Calculated properties

Na$_2$CoSnI$_6$ (space group R3)
functional: r2SCAN
remark: doubtful
formation enthalpy: -0.9 eV per atom

NiCu$_3$ (space group Pmmm)
functional: vdW-DF
electronic DOS in a window of about ±0.2 eV centered on the Fermi energy: 0.565 states/eV per atom
Fermi velocity averaged over the Fermi surface: 4.414 10⁵ m/s

sinoite (Si$_2$N$_2$O), +1.12% shear, axes [001] and [100]
functional: r2SCAN
lowest ω$_{opt}$(Γ) (< 0 if imaginary): 184.9 cm⁻¹
average high-frequency dielectric constant: 3.194
isotropically averaged refractive index n(λ → ∞): 1.787
experiment: unstrained Si2N2O (sinoite, Cmc21): refractive index = 1.855 (at 589 nm, greatest principal value)

ordered Cd$_{0.25}$Hg$_{0.25}$Zn$_{0.5}$Te (space group Amm2)
functional: HSE06
calculated minimum direct band gap: 1.212 eV

CuNbF6 (space group Fm-3m)
functional: r2SCAN
volume: 17 Å³/atom

HfWTi$_2$Si$_4$ (space group Pm)
functional: PBEsol
remark: without LO-TO splitting
highest-frequency Γ mode without LO–TO splitting: 462 cm⁻¹

Ta8Hg (space group I4/mmm)
functional: r2SCAN
cell length a: 9.745 Å
c-axis lattice parameter: 3.455 Å
crystal density: 16.68 g/cc
average nearest-neighbor distance ⟨d$_{NN}$⟩: 2.843 Å

CuAgZnSiS$_4$ (space group I-4)
functional: LDA
electron effective mass m*: 0.18 m_e

Au3TaSSe3 (space group R3m)
functional: PBEsol
formation enthalpy: -0.3 eV per atom

Mg$_2$C$_3$ (space group C2/m), [001] axis strained uniaxially by +1.2%
functional: HSE06
calculated band-gap energy: 2.2 eV

TiIn (space group Pmma)
functional: PBEsol
volume: 19 Å³/atom

AgAl$_5$ (space group C2/m), cell parameters taken from NiAl$_5$
functional: r2SCAN
electronic DOS in a window of about ±0.2 eV centered on the Fermi energy: 0.346 states/eV per atom
(ρλ)_avg over directions: 7.452 10⁻¹⁶ Ω m²

PdCu$_4$Sb (space group F-43m), under 4 GPa pressure
functional: PBEsol
lowest ω$_{opt}$(Γ) (< 0 if imaginary): 41.99 cm⁻¹

CaMgGe (space group P4/nmm)
functional: PET-MAD-S 1.6 (machine-learned potential)
volume: 24 Å³/atom

ordered Sn$_{0.5}$Ge$_{0.5}$ (space group P-6m2), uniaxial ε_[0001] = +1.5%, ε$_⊥$ = 0
functional: HISS
electronic DOS in a window of about ±0.2 eV centered on the Fermi energy: 0.009 states/eV per atom

SrLa2O4 (space group Fd-3m)
functional: PBEsol
volume: 19 Å³/atom

TaIrGe (space group P-6m2), cell parameters taken from HfIrGe
functional: mBEEF
electronic DOS in a window of about ±0.2 eV centered on the Fermi energy: 0.245 states/eV per atom
Fermi velocity averaged over the Fermi surface: 4.252 10⁵ m/s

ordered Ga$_{0.8}$Al$_{0.2}$N (space group I-4)
functional: HSE06
remark: doubtful: it includes the strain energy of another functional's geometry
formation enthalpy: -0.7 eV per atom

ordered CSi$_{1.5}$Ge$_{2.5}$ (space group R3m)
functional: PBEsol
elastic stiffness coefficient c$_{44}$: 57.72 GPa
VRH Poisson's ratio: 0.247
empirically predicted hardness H$_V$: 8.715 GPa
longitudinal wave velocity of the polycrystalline aggregate: 6.193 km/s
v$_t$ (polycrystal): 3.589 km/s
Θ$_D$ (elastic): 457.0 K

NaInSnF$_6$ (space group P312), +1% biaxial (0001) strain at constant perpendicular cell length
functional: HSE06
lowest ω$_{opt}$(Γ) (< 0 if imaginary): 44.06 cm⁻¹

BiGaO$_3$ (space group Cm), +2% biaxial (001) strain at constant perpendicular cell length
functional: PBEsol
calculated band-gap energy: 2.1 eV

Rb$_2$CaMgF$_6$ (space group Fm-3m), under 4.5 GPa pressure
functional: HISS
calculated minimum direct band gap: 10.82 eV

PbSi2Ge3 (space group P3m1), on the lattice of SnSi2Ge3
functional: r2SCAN
electronic DOS in a window of about ±0.4 eV centered on the Fermi energy: 0.167 states/eV per atom

InSn (space group P4/mmm), +1% uniaxial strain along [100]
functional: PBEsol
electronic DOS in a window of about ±0.2 eV centered on the Fermi energy: 0.508 states/eV per atom
Fermi velocity averaged over the Fermi surface: 11.51 10⁵ m/s

ordered CdTe$_{0.5}$S$_{0.5}$ (space group P-4m2)
functional: r2SCAN
volume: 30 Å³/atom

BaPdNiAl (space group R3m)
functional: MACE-MPA-0 (machine-learned potential)
remark: without LO-TO splitting
highest-frequency Γ mode without LO–TO splitting: 276 cm⁻¹

CsSrAs (space group P4/nmm)
functional: HSE06
calculated minimum direct band gap: 1.806 eV

La$_2$PdCuGe$_2$ (space group P-6m2)
functional: PET-OMat-S (machine-learned potential)
elastic stiffness coefficient c$_{44}$: 27.01 GPa
VRH Poisson's ratio: 0.347
longitudinal wave velocity of the polycrystalline aggregate: 3.903 km/s
v$_t$ (polycrystal): 1.889 km/s
Θ$_D$ (elastic): 223.0 K

ordered GaTe$_{0.5}$Se$_{0.5}$ (space group R-3m)
functional: HSE06
volume: 23 Å³/atom

K$_4$IBrCl$_2$F$_4$ (space group Amm2), -4.5% biaxial (001) strain at constant perpendicular cell length
functional: r2SCAN
average nearest-neighbor distance ⟨d$_{NN}$⟩: 2.416 Å
shortest center-to-vertex distance in the Cl coordination polyhedron: 2.217 Å
longest Cl–neighbour distance in the first coordination sphere: 2.591 Å

Ru3Al5 (space group I4mm)
functional: PET-OMAD-S (machine-learned potential)
remark: without LO-TO splitting
highest-frequency Γ mode without LO–TO splitting: 406 cm⁻¹

ordered In$_{0.25}$Al$_{0.75}$Bi (space group P3m1)
functional: SevenNet-l3i5 (machine-learned potential)
shear modulus (VRH average): 9.26 GPa
isotropic Young's modulus in the Voigt–Reuss–Hill (VRH) scheme: 25.57 GPa
elastic stiffness coefficient c$_{11}$: 50.21 GPa
elastic stiffness coefficient c$_{12}$: 32.65 GPa
elastic stiffness coefficient c$_{13}$: 26.51 GPa
elastic stiffness coefficient c$_{33}$: 50.10 GPa